formula  symmetry  case  theory  remark  result
InS3Si  P-31m  point defect Sb_Si, 1 in 6  r²SCAN+D3(BJ)  -  lattice constant a 6.290 Å; lattice constant c 6.492 Å; mean distance from the doped site to its 4 nearest neighbours 2.495 Å; change in volume per atom 2.421 %
Sc4RhPt2Zn  R-3m  (10-10) surface, 5.3 Å film  HSE12s  doubtful: it includes the strain energy of another functional's geometry  surface energy 1.5 J/m²
(010)-oriented Pb4SSe3 surface  C2/m  4.3 Å film  r2SCAN  -  mean distance to the nearest neighbour 2.785 Å; distance between the film's outermost nuclei 2.222 Å; shortest distance between two atoms 2.713 Å
Al2AsGaIn2P4  Imm2  -  LMBJ  doubtful  mean electron mass 0.44 electron masses
Cu3Ga2Y  Cmmm  point defect Ag_Cu (8-fold site), 1 in 18  PBEsol  -  substitution energy 0.4 eV
(101)-oriented GaKPo2 surface  I4/mcm  8.2 Å film  WC  -  electron affinity 3.2 eV
(010)-oriented Mo2Nb3Ru surface  Cmmm  13.5 Å film  r2SCAN  -  mean distance to the nearest neighbour 2.700 Å; distance between the film's outermost nuclei 11.22 Å; shortest distance between two atoms 2.618 Å
O11Zr6  Pmm2  point defect Nb_Zr (site 3 of 6), 16.7% Nb  HSE06  -  lattice constant a 3.566 Å; lattice constant b 3.578 Å; lattice constant c 15.42 Å; mean distance from the doped site to its 4 nearest neighbours 2.051 Å; change in volume per atom -1.298 %
(001)-oriented FeO5Ti2 surface  Cmcm  10.0 Å film  HISS  -  electron affinity 2.8 eV
TiAgIn  P63/mmc  (11-20) surface, 9.3 Å film  HSE06  -  density of states within about 0.2 eV of the Fermi level 0.710 states/eV per atom
CoHfInRh  I-4m2  point defect Pd_Rh, 1 in 8  PBEsol  -  substitution energy 0.3 eV
TaVO5  Pnma  Ag substituting for V, 1 in 4  r²SCAN+rVV10  -  net spin moment of the cell 2 μB; largest spin moment on one atom 0.430 μB
Pd3AuTe8  C2/m  neutral Te vacancy (site 3 of 3), 36-atom cell  HSE06  -  density of states within about 0.4 eV of the Fermi level 0.404 states/eV per atom
MoS4Zr  P-3m1  point defect Br_S (site 4 of 4), 1 in 32  MACE-MPA-0 (machine-learned potential)  doubtful: it includes the strain energy of another functional's geometry  substitution energy 0.5 eV
IrNiO4  -  slab model of the (001) surface, about 10 Å thick (on the ordered crystal's own axes), with S for the outermost O  MS1  doubtful: the cells may be in different spin or electronic states, so their differences needn't come from the stated change  work function 5.5 eV
(001)-oriented Au8InSn2 surface  C2/m  19.3 Å film  optPBE-vdW  doubtful: it includes the strain energy of another functional's geometry  surface energy 0.4 J/m²